With r2SCAN+rVV10, we obtain for C<sub>8</sub>H<sub>9</sub>NO<sub>6</sub> (Pc) an average Bader volume per C atom of 8.3 Å³, an average Bader volume per H atom of 3.7 Å³, an average Bader volume per O atom of 16.4 Å³ and an average Bader volume per N atom of 12.8 Å³.
Calculations on CsTl<sub>2</sub>Cu<sub>2</sub>F<sub>7</sub> (Immm) with HSE06 yield a calculated E<sub>g</sub>^dir of 3.65 eV and a calculated E<sub>g</sub>^SOC of 3.62 eV.
With r2SCAN+U, we obtain for CdFeSnO<sub>4</sub> (Imma) a maximum spin moment within an atomic sphere of 3.47 Bohr magnetons and an energy of the lowest competing magnetic order relative to the lowest altermagnetic order of -6.8 meV per magnetic atom.
With r²SCAN, we obtain for CaYCu (I4mm) an ε<sub>2</sub>^inter(3 eV) of 4.5 and an ε<sub>2</sub>^inter(5 eV) of 4.8.
With r2SCAN+rVV10, we obtain for Rb2AgBrCl3 (Amm2) a hole effective mass along [001] of 2.2 mₑ and an effective mass of holes in the b direction of 4.5 mₑ.
With r²SCAN, we obtain for PtAuSn<sub>4</sub> (P4/mmm) a width of the hyperbolic region of 0.00 eV and an average interband dielectric loss factor ε″ over the 800–2500 nm band of 37.
Calculations on MgIrGa (I4mm) with r²SCAN yield a L* value of 74, a redness (a*) of 2, a CIELAB b* of 1 and a metric chroma C*<sub>ab</sub> of 2.
With r2SCAN+rVV10 shifted to the HSE06 gap, we obtain for PbSn<sub>3</sub>Br<sub>8</sub> (R-3m) a photon energy hν at the 1 per micron onset of direct absorption of 3.00 eV, a calculated absorption threshold measured from the band-gap energy of 0.28 eV, a photon energy hν at the 10 per micron onset of direct absorption of 3.66 eV, a coefficient of direct absorption for 589 nm light of 0.00 per μm and an ideal PCE at 0.5 μm absorber thickness (direct transitions only) of 4.5 %.
Calculations on BiNiUO<sub>6</sub> (P-3) with r2SCAN+U yield a nearest-neighbour U–O distance of 2.03 Å, a nearest-neighbour Ni–O distance of 2.05 Å and a nearest-neighbour Bi–O distance of 2.14 Å.
With r²SCAN, we obtain for UPS (P4/nmm) a Re(ε) at 633 nm of 0.44 and an imaginary part of the dielectric constant at a wavelength of 633 nm of 7.8.
With r²SCAN, we obtain for Hf<sub>3</sub>ZrZnGa<sub>11</sub> (P4mm) an ε<sub>2</sub>^inter(3 eV) of 25 and an ε<sub>2</sub>^inter(5 eV) of 12.
Calculations on BaAuF6 (P-1) with r2SCAN shifted to the HSE06 gap yield a calculated absorption threshold measured from the band-gap energy of 0.05 eV, a photon energy hν at the 10 per micron onset of direct absorption of 2.65 eV, a coefficient of direct absorption for 589 nm light of 0.00 per μm and an ideal PCE at 0.5 μm absorber thickness (direct transitions only) of 5.0 %.
Calculations on LiTlZrBr<sub>6</sub> (P-31c) with r2SCAN with spin–orbit coupling yield a valence-band spin splitting of 0.00 meV, a valence-band spin-splitting coefficient α of 0.00 eV Å, a spin splitting of the conduction band of 0.00 meV and a conduction band spin splitting parameter α<sub>c</sub> of 0.00 eV Å.
With r²SCAN, we obtain for BaSr<sub>3</sub>In<sub>4</sub> (P4/mmm) an elastic constant C<sub>11</sub> of 62.7 GPa, an elastic constant C<sub>12</sub> of 3.5 GPa, an elastic constant C<sub>13</sub> of 21.2 GPa, an elastic constant C<sub>33</sub> of 46.6 GPa, an elastic constant C<sub>44</sub> of 26.7 GPa and an elastic constant C<sub>66</sub> of 10.2 GPa.
Calculations on MgHgSn<sub>2</sub>As<sub>4</sub> (I-4) with r2SCAN+rVV10 yield a bulk modulus K of 56 GPa.
Calculations on KLiCo<sub>2</sub>Cl<sub>6</sub> (C2/c) with r2SCAN+U+rVV10 yield an average Bader volume per K atom of 20.8 Å³, an average Bader volume per Li atom of 3.6 Å³, an average Bader volume per Co atom of 13.0 Å³ and an average Bader volume per Cl atom of 31.6 Å³.